Simulation summary

Q: What does HSE12s give for YCuS2 (C2/m)?
A: The computed bandgap is 2.69 eV.

Q: What does DFT-PBEsol give for RuCo₂Ti₃Si₃ (Cm)?
A: The computed bandgap is 0.00 eV.

Q: What does hybrid DFT (HSE06) give for UPdSb2 (P4/nmm) (+3% biaxial strain in the (001) plane)?
A: The computed bandgap is 0.00 eV.

Task: estimate the DD-RSH-CAM result for C31H27NO (P1) (-1.2% biaxial strain in the (100) plane).
Answer: computed bandgap 4.31 eV

Task: estimate the DFT (r2SCAN) result for CoMn (Pnma).
Answer: computed bandgap 0.00 eV

Task: estimate the hybrid DFT (HSE06) result for Ir₂Cd₂RbKCl₁₂ (C2) (+1% uniaxial deformation along [100]).
Answer: computed bandgap 3.81 eV

Q: What does revTPSS give for LuTi2FeN (P4/mmm) (at 3 GPa)?
A: The computed bandgap is 0.00 eV.

Task: estimate the HSE06+D3 result for C₁₅H₁₀O₂ (P1̄).
Answer: computed bandgap 2.57 eV